Simulation summary

At the DFT (r2SCAN) level, Re solute at the Cu(111)∥bcc-Ta(110) CSL interface (1 solute per 0.78 nm², 14:10 surface unit cell match, twist angle 10.2°, Ta strain 3.1% and -2.7%) (remark: this method missed its lab check; an idealized interface, with no sites tried inside the Ta; the conductor would break within itself first) shows a change in ideal work of separation per segregant atom, Rice-Wang thermodynamic model, segregant on the Ta fracture surface (negative if embrittling) of 0.45 eV and a ΔW_sep per unit area, solute staying with the Ta slab on separation of 0.09 J m-2. According to DFT (PBEsol), a solute B atom at the (111) pure twist boundary (Σ7 CSL) in fcc Cu (solute coverage of one atom per 1.16 nm²) (remark: only its sign in r2SCAN was checked against measurements) has a Rice-Wang change in cleavage work per impurity atom (negative when embrittling), impurity left in place on cleavage of 0.96 eV. According to RPBE, Rh at the coincidence interface of Mo(001) with TiN(001) (one solute atom per 0.79 nm², matched at 8:9 surface cells, rotated by 45°, TiN strained by -0.7% and -0.7%) (remark: the same calculation in r2SCAN missed its lab check; an idealized interface, with no sites tried inside the TiN) has a solute-induced change in the work of separation per solute atom in the Rice-Wang model, solute on the TiN side after fracture (negative = embrittling) of 3.61 eV. At the DFT (PBEsol) level, an Si-site Cl substitution at the coincidence interface joining tetragonal MoSi2(110) to TiN(001) (1.06 nm² of interface per solute atom, surface cell ratio 6:12, relative rotation 1.7°, residual TiN strain 2.7% / -3.8%) (remark: the same calculation in r2SCAN missed its lab check; an idealized interface, with no sites tried inside the TiN) shows a solute-induced change in the work of separation per solute atom in the Rice-Wang model, solute on the MoSi2 side after fracture (negative = embrittling) of -1.97 eV. At the RPBE level, Ti substituting for Si at the coincidence interface of tetragonal WSi2(110) with Ti-terminated TiN(111) (0.71 nm² of interface per solute atom, surface cell ratio 4:9, relative rotation 0.2°, residual TiN strain 1.2% / 0.4%) (remark: the same calculation in r2SCAN missed its lab check; an idealized interface, with no sites tried inside the TiN; the conductor would break within itself first) shows a solute-induced change in the work of separation per solute atom in the Rice-Wang model, solute on the TiN side after fracture (negative = embrittling) of 1.62 eV. According to DFT (PBEsol), interstitial H at the metastable form of the coincidence interface of Si-terminated NiSi2(111) with N-terminated TiN(111) (0.88 nm² of interface per solute atom, surface cell ratio 7:12, relative rotation 10.9°, residual TiN strain -2.8% / -2.8%) (remark: the same calculation in r2SCAN missed its lab check; an idealized interface, with no sites tried inside the TiN; the clean interface may be only metastable; the fracture surfaces are metastable; the conductor would break within itself first) has a solute-induced change in the work of separation per solute atom in the Rice-Wang model, solute on the NiSi2 side after fracture (negative = embrittling) of -0.44 eV. At the RPBE level, manganese substituting for silicon at the Σ5 (310)[001] symmetric tilt grain boundary in fluorite NiSi2 (solute coverage of one atom per 0.92 nm²) (remark: not checked against measurements; may depend strongly on the coverage; the fracture surfaces are metastable; the cut leaves faces that lie above the crystal's plain ones) shows a ΔW_sep per solute atom (Rice-Wang), solute at the most stable site of either fracture surface, negative for embrittlement of 0.27 eV. According to DFT (PBEsol), boron substituting for Si at the coincidence-matched interface of Si-terminated CoSi2(111) and bcc Ta(110) (1 solute per 1.22 nm², 5:8 surface unit cell match, twist angle 24.7°, Ta strain 0.5% and -1.5%) (remark: the same calculation in r2SCAN missed its lab check; an idealized interface, with no sites tried inside the Ta; the conductor would break within itself first) has a change in ideal work of separation per segregant atom, Rice-Wang thermodynamic model, segregant on the Ta fracture surface (negative if embrittling) of 1.14 eV. According to DFT (PBEsol), an Ti atom replacing Si at the coincident-lattice interface between tetragonal WSi2(110) and the Si-terminated (111) face of 3C-SiC (0.71 nm² of interface per solute atom, surface cell ratio 4:9, relative rotation 0.2°, residual SiC strain -1.7% / -2.5%) (remark: the same calculation in r2SCAN missed its lab check; an idealized interface, with no sites tried inside the SiC) has a solute-induced change in the work of separation per solute atom in the Rice-Wang model, solute on the WSi2 side after fracture (negative = embrittling) of 0.21 eV. At the DFT (PBEsol) level, Al_i at the (11-21) twin boundary in WC-type TaN (solute coverage of one atom per 0.66 nm²) (remark: not checked against measurements) shows a Rice-Wang change in cleavage work per impurity atom (negative when embrittling), impurity left in place on cleavage of -2.77 eV. At the DFT (r2SCAN) level, Mo solute at the Rh(111)∥bcc-Ta(110) CSL interface (1 solute per 0.75 nm², 6:5 surface unit cell match, twist angle 19.5°, Ta strain -0.4% and -2.4%) (remark: this method missed its lab check; an idealized interface, with no sites tried inside the Ta; the host has moments that may be an artifact; the conductor would break within itself first) shows a change in ideal work of separation per segregant atom, Rice-Wang thermodynamic model, segregant on the Rh fracture surface (negative if embrittling) of -0.49 eV and a ΔW_sep per unit area, solute staying with the Rh slab on separation of -0.10 J m-2. According to RPBE, titanium at the coincidence-lattice interface between Ir(111) and the N-terminated (000-1) face of wurtzite-structure AlN (0.77 nm² of interface per solute atom, surface cell ratio 4:3, relative rotation 30°, residual AlN strain 1% / 1%) (remark: the same calculation in r2SCAN missed its lab check; an idealized interface, with no sites tried inside the AlN; the fracture surfaces are metastable) has a change in ideal work of separation per segregant atom, Rice-Wang thermodynamic model, segregant on the Ir fracture surface (negative if embrittling) of -1.41 eV. According to RPBE, interstitial B at the metastable form of the Σ5 (310)[001] symmetric tilt grain boundary in θ-CuAl2 (solute coverage of one atom per 0.91 nm²) (remark: not checked against measurements; on the faces it's nearly two separate defects; the fracture surfaces are metastable) has a ΔW_sep per solute atom (Rice-Wang), solute at the most stable site of either fracture surface, negative for embrittlement of -0.05 eV. At the DFT (PBEsol) level, Ga at the Σ7 (21-30)[0001] symmetric tilt grain boundary in hcp Ru (one solute atom per 0.61 nm²) (remark: only its sign in r2SCAN was checked against measurements; the host has moments that may be an artifact) shows a ΔW_sep per solute atom (Rice-Wang), solute at the most stable site of either fracture surface, negative for embrittlement of -1.25 eV. At the DFT (r2SCAN) level, Sb substituting for Si at the coincidence interface of tetragonal MoSi2(110) with N-terminated wurtzite AlN(000-1) (one solute atom per 0.71 nm², matched at 4:9 surface cells, rotated by 0.1°, AlN strained by -2.8% and -3.1%) (remark: this method missed its lab check; an idealized interface, with no sites tried inside the AlN; may depend strongly on the coverage; the conductor would break within itself first; the fracture surfaces are metastable; includes a transfer of charge that parted faces wouldn't have) shows a solute-induced change in the work of separation per solute atom in the Rice-Wang model, solute on the AlN side after fracture (negative = embrittling) of -4.08 eV and a ΔW_sep (solute on the AlN fracture surface) of -0.92 J m-2. According to DFT (r2SCAN), Al-segregated Ru(0001)/TiN(001) coincidence interface (1.01 nm² of interface per solute atom, surface cell ratio 16:11, relative rotation 4.3°, residual TiN strain 3.1% / -0.2%) (remark: this method missed its lab check; an idealized interface, with no sites tried inside the TiN) has a change in ideal work of separation per segregant atom, Rice-Wang thermodynamic model, segregant on the Ru fracture surface (negative if embrittling) of -0.46 eV and a ΔW_sep per unit area, solute staying with the Ru slab on separation of -0.07 J m-2. According to DFT (r2SCAN), Ru at the coherent interface of Rh(111) with Ru(0001) (1 solute per 0.75 nm², 1:1 surface unit cell match, twist angle 0°, Ru strain -0.6% and -0.6%) (remark: this method missed its lab check; an idealized interface, with no sites tried inside the Ru; the host has moments that may be an artifact; the conductor would break within itself first) has a change in ideal work of separation per segregant atom, Rice-Wang thermodynamic model, segregant on the Rh fracture surface (negative if embrittling) of -0.10 eV and a ΔW_sep per unit area, solute staying with the Rh slab on separation of -0.02 J m-2. At the RPBE level, As substituting for Si at the coincidence interface of Si-terminated NiSi2(111) with Ta-terminated WC-type TaN(0001) (one solute atom per 0.88 nm², matched at 7:12 surface cells, rotated by 10.9°, TaN strained by -1% and -1%) (remark: the same calculation in r2SCAN missed its lab check; an idealized interface, with no sites tried inside the TaN; the conductor would break within itself first) shows a solute-induced change in the work of separation per solute atom in the Rice-Wang model, solute on the TaN side after fracture (negative = embrittling) of -2.32 eV. At the DFT (r2SCAN) level, C at the Σ3 (112)[1-10] symmetric tilt grain boundary of bcc W (solute coverage of one atom per 0.74 nm²) (remark: only its sign was checked against measurements) shows a ΔW_sep per solute atom (Rice-Wang), solute at the most stable site of either fracture surface, negative for embrittlement of -0.39 eV and a solute-induced change in work of separation, with the solute at its most stable site on either fracture surface of -0.08 J m-2. According to DFT (r2SCAN), an atom of cobalt in place of titanium at the coherent boundary between the (001) face of C54 TiSi2 and the O-terminated (0001) face of α-quartz SiO2 (1 solute atom/0.59 nm², supercell matching 1:1 surface cells, rotation θ = 0.1°, ε(SiO2) = -2.9%, -3.4%, with a < b < c) (remark: this method missed its lab check; an idealized interface, with no sites tried inside the SiO2; the host has moments that may be an artifact; the conductor would break within itself first; the fracture surfaces are metastable; the bare oxygen-rich face may have a lower form) has a solute-induced change in the work of separation per solute atom in the Rice-Wang model, solute on the TiSi2 side after fracture (negative = embrittling) of -1.10 eV and a ΔW_sep (solute on the TiSi2 fracture surface) of -0.30 J m-2. At the RPBE level, In at the Σ13 (431)[-111] symmetric tilt grain boundary in bcc Mo (solute coverage of one atom per 1.01 nm²) (remark: only its sign in r2SCAN was checked against measurements) shows a ΔW_sep per solute atom (Rice-Wang), solute at the most stable site of either fracture surface, negative for embrittlement of -1.62 eV. At the RPBE level, In at the Rh(111)/α-quartz SiO2(0001) coincidence interface with O-terminated SiO2 (0.81 nm² of interface per solute atom, surface cell ratio 13:4, relative rotation 13.9°, residual SiO2 strain -1.5% / -1.5%) (remark: the same calculation in r2SCAN missed its lab check; an idealized interface, with no sites tried inside the SiO2; the fracture surfaces are metastable; the bare oxygen-rich face may have a lower form) shows a change in ideal work of separation per segregant atom, Rice-Wang thermodynamic model, segregant on the Rh fracture surface (negative if embrittling) of -0.93 eV. At the DFT (r2SCAN) level, Nb segregant at the N-terminated Cu(111)/TiN(111) coincidence interface (0.66 nm² of interface per solute atom, surface cell ratio 4:3, relative rotation 30°, residual TiN strain -2.4% / -2.4%) (remark: this method missed its lab check; an idealized interface, with no sites tried inside the TiN; may depend strongly on the coverage; the two sides sheared, so it depends on the coverage) shows a solute-induced change in the work of separation per solute atom in the Rice-Wang model, solute on the TiN side after fracture (negative = embrittling) of -1.27 eV and a ΔW_sep (solute on the TiN fracture surface) of -0.31 J m-2. According to DFT (r2SCAN), the Mo-for-Al substitution at the Σ11 (113) symmetric [1-10] tilt GB in Al3Sc (L1_2) (solute coverage of one atom per 1.11 nm²) (remark: not checked against measurements) has a ΔW_sep per solute atom (Rice-Wang), solute at the most stable site of either fracture surface, negative for embrittlement of 0.31 eV, a solute-induced change in work of separation, with the solute at its most stable site on either fracture surface of 0.04 J m-2 and a surface binding energy of the solute with respect to a substitutional site in bulk Al3Sc, most stable site on either fracture surface, negative for binding of 0.17 eV.